Simulation summary

AgCoPdSn in Pm by r2SCAN+rVV10 -> magnetization M 0.44 μB per atom
Au8O3S in P-42m by MACE-MPA-0 (machine-learned potential) -> C44 4.58 GPa
HfPtS4 in P2/m by WC -> computed bandgap 0.60 eV
FeSe in Cmme, +2.4% biaxial strain in the (001) plane, other dimensions held by DFT (LDA) -> density of states within about 0.4 eV of the Fermi energy 0.608 states/eV per atom, maximum spin magnetic moment on a single atom 1.848 μ_B, elastic strain energy 7.501 meV per atom, mean in-plane stress σ_∥ (positive = tensile) 2.552 GPa